DFT results

DFT-r2SCAN gives Co8NbY3 (No. 160) a density of 7.83 g/cm³.

DFT-r2SCAN gives GeIrSr4 (No. 15) a density of 5.07 g/cm³.

DFT-r2SCAN predicts that NbO5P (No. 33) has a density of 3.33 g/cm³.

r²SCAN+U gives FeMoO6Sr2 (No. 14) a density of 5.69 g/cm³. In the lab, FeMoO6Sr2 (double perovskite, P4/mmm) shows a density of 5714 kg/m³.